Calculated properties

At the PBE+D4 level, a neutral Ga-on-Te antisite defect (site 1 of 3) in Ga4Te3Se (space group No. 156) (+2.25% biaxial (0001) strain, 32-atom supercell, elemental reference states) (remark: doubtful: it includes the strain energy of another functional's geometry) shows a defect formation enthalpy ΔH_f of 2.04 eV.
According to HSE03, the (11-20) surface of HgZnSeTe (space group P3m1) (10.8 Å film) has a calculated band gap of 1.42 eV.
At the HSE06 hybrid DFT level, Y3In2N5(11-20) (space group No. 166) (6.9 Å thick) shows a calculated minimum direct band gap of 1.408 eV.
According to rev-vdW-DF2, GeBi2Te4 (space group No. 166) has a lattice parameter a of 4.361 angstrom, a cell parameter along the c axis of 41.34 angstrom, a crystallographic density D_x of 7.325 g/cm3, an avg. NN distance r_NN of 3.048 angstrom and a mean interlayer spacing ⟨d⟩ of 13.78 angstrom. When it is measured, a = 4.318, c = 41.259 Å (trigonal, XRD) and the density is 7.54 g/cm³ (hexagonal, experimental density).
According to GGA-PBEsol, the (11-20) surface of CdZnTe2 (space group R3m) (9.0 Å film) (remark: doubtful: it includes the strain energy of another functional's geometry) has a specific surface energy of 0.34 J/m^2.
At the GGA-PBE level, AlN (space group No. 216) (remark: doubtful: it includes the strain energy of another functional's geometry) shows a formation energy from the elements of -1.39 eV per atom. In experiments on AlN (P63mc), the formation enthalpy is -76.1 kcal/mol, or -1.65 eV/atom (298 K, dissociation pressure).
At the GGA-PBE level, GeSiN2O(010) (space group No. 8) (9.0 Å thick) shows an avg. NN distance r_NN of 1.709 angstrom, a distance between the top and bottom atomic planes of the slab of 8.687 angstrom and a minimum nearest-neighbour distance of 1.636 angstrom.
At the revPBE+D3 level, Al2AsSb (space group Cm) shows a mean atomic volume of 26.3 Å^3/atom.
According to GGA-PBEsol, Pd (space group No. 227) has a D(E) averaged from about 0.2 eV below to about 0.2 eV above E_F of 1.634 states/eV per atom.
According to r2SCAN+D3(BJ), Sc2InAl2N5 (space group No. 8) (remark: doubtful: it includes the strain energy of another functional's geometry) has a formation energy from the elements of -1.38 eV per atom.
At the r2SCAN+D3(BJ)-ATM level, Cd5MgS5Se(10-10) (space group No. 157) (6.2 Å thick) shows a valence band maximum below the vacuum level of 6.31 eV.
According to MACE-MPA-0 (machine-learned potential), a neutral missing B atom (next to 5 B and 1 P) in B6P (space group No. 166) (28-atom simulation cell, P-rich chemical potentials) has a defect formation enthalpy ΔH_f of 2.14 eV.